DFT results

DFT-r2SCAN run on amorphous indium gallium oxide with an atomic In:Ga ratio of 2:1, O atom (bonded to 1 In and 2 Ga; 2.74 Å from the defect) at interstitial H (charge -1; as H on metal; nearest metals Ga at 1.8 Å, In at 1.9 Å, Ga at 2.5 Å, Ga at 2.9 Å and Ga at 3.1 Å) (remark: such values missed their lab check; a learned potential made the glass; usually not the lowest form at this charge) finished: quadrupole coupling C_Q of ¹⁷O = -5.14 MHz, field-gradient asymmetry η = 0.86
LAK on r2SCAN geometries run on amorphous Ga-Zn oxide (Ga:Zn = 1:2), O atom (bonded to 2 Ga and 1 Zn; to 2 Ga and 2 Zn without the defect; 3.10 Å from the defect) at interstitial H (charge -1; as a hydroxyl; nearest metals Ga at 2.5 Å, Zn at 2.6 Å, Zn at 2.7 Å, Zn at 2.8 Å and Ga at 2.8 Å) (remark: such values missed their lab check; a learned potential made the glass; metals trap two of the electrons, and in HSE06 such forms are almost never as stable as charge +1; the sign means little, as η is near 1) finished: quadrupole coupling C_Q of ¹⁷O = -3.26 MHz
DFT-r2SCAN run on amorphous In-Ga-Zn-O (In:Ga:Zn = 2:1:2), O atom (bonded to 3 In and 1 Zn; 3.98 Å from the defect) at interstitial H (charge -1; as a hydroxyl; nearest metals Zn at 2.6 Å, In at 2.6 Å, In at 2.9 Å, In at 2.9 Å and In at 3.0 Å) (remark: such values missed their lab check; a learned potential made the glass; it may ionize in a larger cell; metals trap two of the electrons, and in HSE06 such forms are almost never as stable as charge +1) finished: quadrupole coupling C_Q of ¹⁷O = 3.46 MHz, field-gradient asymmetry η = 0.42
r2SCAN with semicore states run on Ga2O3 in the amorphous phase, O atom (bonded to 3 Ga at 1.82 to 1.94 Å), quenched, defect-free, sample ID 6 (remark: such values missed their lab check; a learned potential made the glass) finished: quadrupole coupling C_Q of ¹⁷O = 5.30 MHz
HSE06 on r2SCAN geometries run on amorphous In-Ga-Zn-O (In:Ga:Zn = 4:1:1), O atom (neighbours Ga at 1.94 Å (which has 3 O), In at 2.05 Å (4 O), In at 2.30 Å (6 O), In at 2.33 Å (6 O); 3.17 Å from the defect) at an O vacancy holding one H (charge -1; as H on metal; the missing O was bonded to 2 In, 1 Ga and 1 Zn; nearest metals In at 1.7 Å, Ga at 1.8 Å, Zn at 2.3 Å, In at 2.5 Å and Zn at 3.8 Å) (remark: such values missed their lab check; a learned potential made the glass; metals trap two of the electrons, and in HSE06 such forms are almost never as stable as charge +1) finished: quadrupole coupling C_Q of ¹⁷O = -5.17 MHz, field-gradient asymmetry η = 0.41
LAK on r2SCAN geometries run on amorphous In-Ga-Zn-O (In:Ga:Zn = 3:2:1), O atom (bonded to 1 In, 1 Ga and 2 Zn at 1.83 to 2.21 Å), quenched, defect-free, sample ID 8 (remark: such values missed their lab check; a learned potential made the glass) finished: quadrupole coupling C_Q of ¹⁷O = -3.93 MHz
HSE06 on r2SCAN geometries run on amorphous indium zinc oxide with an atomic In:Zn ratio of 1:5, O atom (bonded to 4 Zn; 3.39 Å from the defect) at an O vacancy (charge 0; the missing O was bonded to 1 In and 3 Zn; nearest metals Zn at 1.7 Å, In at 1.8 Å, Zn at 2.1 Å, Zn at 2.2 Å and Zn at 3.2 Å) (remark: such values missed their lab check; a learned potential made the glass; includes a lasting rearrangement of the glass) finished: quadrupole coupling C_Q of ¹⁷O = 0.95 MHz
DFT-r2SCAN run on amorphous In-Ga-Zn-O (In:Ga:Zn = 1:1:2), O atom (bonded to 1 Ga and 3 Zn; 2.67 Å from the defect) at an O vacancy (charge +2; the missing O was bonded to 4 Zn; nearest metals Zn at 1.9 Å, Zn at 2.2 Å, Zn at 2.4 Å, Zn at 2.7 Å and Zn at 2.9 Å) (remark: such values missed their lab check; a learned potential made the glass) finished: quadrupole coupling C_Q of ¹⁷O = -2.85 MHz, field-gradient asymmetry η = 0.80
LAK on r2SCAN geometries run on amorphous indium gallium oxide with an atomic In:Ga ratio of 1:2, O atom (bonded to 3 Ga; to 1 In and 2 Ga without the defect; 3.91 Å from the defect) at an O vacancy holding one H (charge -1; as H on metal; the missing O was bonded to 3 In and 1 Ga; nearest metals Ga at 1.8 Å, In at 2.2 Å, In at 2.4 Å, In at 2.7 Å and Ga at 2.8 Å) (remark: such values missed their lab check; a learned potential made the glass; metals trap two of the electrons, and in HSE06 such forms are almost never as stable as charge +1; includes a lasting rearrangement of the glass) finished: quadrupole coupling C_Q of ¹⁷O = 5.31 MHz
LAK on r2SCAN geometries run on amorphous In-Ga-Zn oxide (In:Ga:Zn = 3:1:2), O atom (bonded to 3 In and 1 Ga; 3.07 Å from the defect) at an O vacancy holding one H (charge +1; as H on metal; the missing O was bonded to 1 In and 2 Zn; nearest metals Zn at 1.9 Å, Zn at 2.0 Å, In at 2.1 Å, In at 3.3 Å and Ga at 3.4 Å) (remark: such values missed their lab check; a learned potential made the glass) finished: quadrupole coupling C_Q of ¹⁷O = 3.25 MHz
HSE06 on r2SCAN geometries run on amorphous indium zinc oxide with an atomic In:Zn ratio of 2:1, O atom (bonded to 4 In; 3.15 Å from the defect) at an O vacancy holding two H (charge +2; as one H on metal and a hydroxyl; the missing O was bonded to 1 In and 2 Zn; nearest metals Zn at 1.7 Å, In at 2.1 Å, Zn at 2.5 Å, In at 3.4 Å and In at 3.5 Å) (remark: such values missed their lab check; a learned potential made the glass) finished: quadrupole coupling C_Q of ¹⁷O = -2.70 MHz
HSE06 on r2SCAN geometries run on amorphous indium zinc oxide with an atomic In:Zn ratio of 1:1, O atom (of a hydroxyl; neighbours Zn at 2.07 Å (which has 4 O), Zn at 2.07 Å (4 O), Zn at 2.07 Å (4 O); H at 0.987 Å; 0.99 Å from the defect) at interstitial H (charge +1; as a hydroxyl; nearest metals Zn at 2.3 Å, Zn at 2.3 Å, Zn at 2.6 Å, Zn at 2.9 Å and In at 3.0 Å) (remark: such values missed their lab check; a learned potential made the glass; the sign means little, as η is near 1) finished: quadrupole coupling C_Q of ¹⁷O = 5.22 MHz, field-gradient asymmetry η = 0.96
LAK on r2SCAN geometries run on amorphous gallium zinc oxide with an atomic Ga:Zn ratio of 1:5, O atom (bonded to 2 Ga and 1 Zn at 1.83 to 2.01 Å), quenched, defect-free, sample ID 4 (remark: such values missed their lab check; a learned potential made the glass) finished: quadrupole coupling C_Q of ¹⁷O = 4.63 MHz
r2SCAN with semicore states run on amorphous In-Ga-Zn-O (In:Ga:Zn = 1:4:1), O atom (bonded to 1 In and 2 Ga at 1.81 to 2.15 Å), quenched, defect-free, sample ID 6 (remark: such values missed their lab check; a learned potential made the glass) finished: quadrupole coupling C_Q of ¹⁷O = 5.17 MHz
DFT-r2SCAN run on amorphous indium zinc oxide with an atomic In:Zn ratio of 1:2, O atom (bonded to 2 In and 2 Zn; 3.29 Å from the defect) at an O vacancy with one H 2.6 Å away (charge -1; as H on metal; the missing O was bonded to 2 In and 1 Zn; the metals nearest to the vacant site are Zn at 1.7 Å, In at 1.7 Å, In at 1.9 Å, In at 3.2 Å and Zn at 3.7 Å) (remark: such values missed their lab check; a learned potential made the glass; metals trap two of the electrons, and in HSE06 such forms are almost never as stable as charge +1) finished: quadrupole coupling C_Q of ¹⁷O = 1.25 MHz, field-gradient asymmetry η = 0.79
r2SCAN with semicore states run on amorphous gallium zinc oxide with an atomic Ga:Zn ratio of 2:1, O atom (bonded to 3 Ga at 1.86 to 1.88 Å) (the 3rd highest in coupling of 3 such), quenched, defect-free, sample ID 8 (remark: such values missed their lab check; a learned potential made the glass) finished: quadrupole coupling C_Q of ¹⁷O = 5.27 MHz
DFT-r2SCAN run on amorphous indium zinc oxide with an atomic In:Zn ratio of 5:1, O atom (bonded to 3 In; 3.97 Å from the defect) at an O vacancy (charge +2; the missing O was bonded to 3 In and 1 Zn; nearest metals Zn at 1.3 Å, In at 2.3 Å, In at 2.4 Å, In at 2.9 Å and Zn at 3.2 Å) (remark: such values missed their lab check; a learned potential made the glass; includes a lasting rearrangement of the glass) finished: quadrupole coupling C_Q of ¹⁷O = 4.94 MHz, field-gradient asymmetry η = 0.46
DFT-r2SCAN run on amorphous indium gallium oxide with an atomic In:Ga ratio of 1:5, O atom (bonded to 3 Ga; 3.36 Å from the defect) at interstitial H (charge +1; as a hydroxyl; nearest metals Ga at 2.3 Å, Ga at 2.6 Å, Ga at 2.8 Å, Ga at 2.8 Å and Ga at 2.8 Å) (remark: such values missed their lab check; a learned potential made the glass; the sign means little, as η is near 1) finished: quadrupole coupling C_Q of ¹⁷O = 3.52 MHz, field-gradient asymmetry η = 0.97
HSE06 on r2SCAN geometries run on amorphous In-Ga-Zn-O (In:Ga:Zn = 5:1:6), O atom (bonded to 2 In and 2 Zn; 2.55 Å from the defect) at an O vacancy with one H 2.1 Å away (charge -1; as H on metal; the missing O was bonded to 2 In and 2 Zn; the metals nearest to the vacant site are In at 1.4 Å, Zn at 2.2 Å, Zn at 2.6 Å, Zn at 2.7 Å and In at 2.7 Å) (remark: such values missed their lab check; a learned potential made the glass; the structure isn't a minimum in HSE06; it may ionize in a larger cell; metals trap two of the electrons, and in HSE06 such forms are almost never as stable as charge +1) finished: quadrupole coupling C_Q of ¹⁷O = 1.97 MHz
HSE06 on r2SCAN geometries run on amorphous In-Ga-Zn-O (In:Ga:Zn = 2:3:1), O atom (of a hydroxyl; neighbours Zn at 2.01 Å (which has 5 O), Ga at 2.16 Å (5 O), In at 2.31 Å (5 O); H at 0.967 Å; 0.97 Å from the defect) at interstitial H (charge -1; as a hydroxyl; nearest metals Zn at 2.4 Å, In at 2.5 Å, In at 2.5 Å, Ga at 2.7 Å and Ga at 2.7 Å) (remark: such values missed their lab check; a learned potential made the glass; metals trap two of the electrons, and in HSE06 such forms are almost never as stable as charge +1) finished: quadrupole coupling C_Q of ¹⁷O = -6.68 MHz, field-gradient asymmetry η = 0.28
LAK on r2SCAN geometries run on amorphous Ga-Zn oxide (Ga:Zn = 1:1), O atom (bonded to 2 Ga and 2 Zn at 1.89 to 2.09 Å), defect-free, quenched sample 4 (remark: such values missed their lab check; a learned potential made the glass) finished: quadrupole coupling C_Q of ¹⁷O = -2.49 MHz
LAK on r2SCAN geometries run on amorphous In-Ga oxide (In:Ga = 3:1), O atom (bonded to 3 In; to 3 In and 1 Ga without the defect; 3.95 Å from the defect) at an O vacancy (charge +2; the missing O was bonded to 3 In and 1 Ga; nearest metals In at 2.1 Å, In at 2.2 Å, In at 2.6 Å, Ga at 2.6 Å and In at 3.6 Å) (remark: such values missed their lab check; a learned potential made the glass) finished: quadrupole coupling C_Q of ¹⁷O = 3.67 MHz
DFT-r2SCAN run on InGaZnO4 in the amorphous phase, O atom (neighbours Zn at 1.95 Å (which has 4 O), Ga at 1.95 Å (4 O), Zn at 1.97 Å (4 O), Ga at 2.03 Å (4 O); 2.38 Å from the defect) at an O vacancy holding one H (charge -1; as H on metal; the missing O was bonded to 2 Ga and 1 Zn; nearest metals Ga at 1.4 Å, Zn at 1.9 Å, Ga at 2.3 Å, Ga at 3.0 Å and Zn at 3.4 Å) (remark: such values missed their lab check; a learned potential made the glass; it may ionize in a larger cell; metals trap two of the electrons, and in HSE06 such forms are almost never as stable as charge +1) finished: quadrupole coupling C_Q of ¹⁷O = 2.24 MHz, field-gradient asymmetry η = 0.51
DFT-r2SCAN run on amorphous In-Ga-Zn-O (In:Ga:Zn = 1:1:4), O atom (bonded to 4 Zn; 2.85 Å from the defect) at an O vacancy (charge 0; the missing O was bonded to 3 Zn; nearest metals Zn at 1.6 Å, Zn at 1.7 Å, Zn at 2.1 Å, Zn at 3.0 Å and Zn at 3.0 Å) (remark: such values missed their lab check; a learned potential made the glass) finished: quadrupole coupling C_Q of ¹⁷O = 2.04 MHz, field-gradient asymmetry η = 0.28